HSE06 gives B3In2P2Sb3 (space group No. 44) a volume of 21.9 Å³/atom.
r2SCAN+D3(BJ) predicts that LiNaRaSe4Sn (space group No. 82) has a volume of 28.8 Å³/atom.
vdW-DF3-opt1 gives scandium(III) selenide (space group No. 62) (biaxially strained by +1.5% in the (001) plane) a volume of 20.9 Å³/atom.
HSE12s+SOC predicts that PdScSnZn (space group No. 216) has a volume of 17.9 Å³/atom.
PET-OMat-S (machine-learned potential) predicts that kesterite-type Cu2GeNiS4 has a volume of 18.1 Å³/atom.
PBEsol gives BaCu2Mg2 (space group No. 139) (+0.75% uniaxial deformation along [001]) a volume of 22.8 Å³/atom.
r2SCAN predicts that Fe3GaSi2 (space group No. 191) has a volume of 13.5 Å³/atom.
revTPSS predicts that Co2GaAl (space group P4/mmm) has a volume of 11.3 Å³/atom.
HSE06 predicts that Mg2NSc6 (space group No. 225) has a volume of 21.2 Å³/atom.
BLYP gives AsSiW6 (space group No. 200) a volume of 16.1 Å³/atom.
HSE06 gives Au4GaLa2SnZn2 (space group No. 21) a volume of 22.0 Å³/atom.
LDA predicts that AsMg2P3Sn2 (space group No. 5) (biaxially strained by +0.75% in the (001) plane) has a volume of 25.5 Å³/atom.